Computed values

compound, space group, system, theory, remark, result
Cd4Co, "I4/m, #87", "biaxial ε_∥ = +0.75%, (001) plane", HSEsol, -, volume per atom 18 Å³ per atom
Hg3Zn3S4Te2, "Cm, #8", -, DFT-PBEsol, -, Debye temperature from elastic wave velocities 199.7 K
alpha-Pt2Si, -, -, AM05, without LO-TO splitting, top zone-centre optical mode 349 cm-1
NbVAl6, "P4/mmm, #123", -, r2SCAN+SOC, -, density of states N(E) averaged over approximately E_F ± 0.2 eV 0.171 states/eV per atom
K3VO4, "I-42m, #121", "biaxial ε_∥ = +2%, (001) plane", PET-OMat-S (machine-learned potential), -, strain energy 1.230 meV atom⁻¹; average in-plane stress (tensile positive) 0.324 GPa
Zr2CoRh, "P4/mmm, #123", -, AM05, -, density of states N(E) averaged over approximately E_F ± 0.2 eV 1.042 states/eV per atom; average Fermi velocity 3.974 10⁵ m/s; maximum atom-resolved spin moment 0.000 μ_B
HfSn3O8, "C222, #21", -, r2SCAN+D3(BJ)-ATM, -, ΔE_f -2.3 eV atom⁻¹
Mg2CdZnTe2Se2, Pmm2, -, DFT-HSE06, -, calculated band gap E_g 2.2 eV
W3Mo2Ru, "P4/mmm, #123", -, PET-OMAD-S (machine-learned potential), -, lowest zone-center optical phonon frequency (negative if imaginary) 88.97 cm-1
Ca4BiS2I, "I4/mmm, #139", -, DFT (LDA), -, ΔE_f -1.7 eV atom⁻¹
Sr2SF2, "P-3m1, #164", -, PET-MAD-S 1.6+D3(BJ) (machine-learned potential), without LO-TO splitting, top zone-centre optical mode 294 cm-1
Tl3InH4S4, P1, -, SOGGA, -, direction-averaged hole mass m_h (harmonic mean) 1.365 m₀